First-principles data

[MPB, on r2SCAN with the gap of HSE06] orthorhombic ε-Ga2O3: min. pitch of two adjacent waveguides operating at 450 nm = 925 nm